compound	symmetry	case	method	remark	result	expt.
TaNbS	P4/nmm	-	r²SCAN	-	volume per atom 17.1 Å3/atom	-
Ta3Os	Pm-3n	-	r²SCAN	-	theoretical electronic band gap 0.00 eV	-
Sm2Sc2SnSiO	C2/m	-	r²SCAN	4f levels left out	theoretical electronic band gap 0.00 eV	-
α-Ga2O3	-	-	r²SCAN	-	theoretical density 6.46 g cm⁻³; energy relative to the most stable decomposition products 18 meV atom⁻¹; cohesive energy per atom 4.91 eV atom⁻¹	density = 6.44 g/cm³ (α, X-ray density); Ga2O3 (C2/m): cohesive energy = 4.94 eV per atom (heats of formation)
rocksaline MgWN2	-	-	r2SCAN, at 300 K with vibrations	-	equilibrium volume at 300 K (r2SCAN + phonons) 9.77 Å3/atom	-
Pd19Tl5	P4/mmm	(116) face	RPBE	-	RPBE-calculated hydrogen adsorption energy ΔE_H* -0.47 eV; DFT-RPBE OH adsorption energy 0.76 eV; E_ads(H) − E_ads(OH) (RPBE) -1.24 eV	-
In3AlF6	Immm	-	r²SCAN	-	formation energy -2.60 eV atom⁻¹	-
LiGa2AsS2	I-4m2	-	r2SCAN+rVV10	-	volume per atom 20.6 Å3/atom	-
LaPaSe2	R-3m	-	r²SCAN	the magnetic order is undecided	largest local moment 1.07 Bohr magnetons; net magnetization 0.00 T; magnitude of the spin polarisation P at the Fermi energy 0.00 %; lowest energy among non-FM spin configurations, referenced to FM -2 meV per magnetic atom	-
Sr3Lu4O9	R32	-	r²SCAN	-	shear modulus 57 GPa; Young's modulus 150 GPa	-
Bi3SbS6	Pmc21	-	r2SCAN+D4	-	formation energy -0.41 eV atom⁻¹	-
BaW24Al4B24As2	P-42m	-	r²SCAN	-	magnetic moment 0.00 Bohr magnetons per atom	-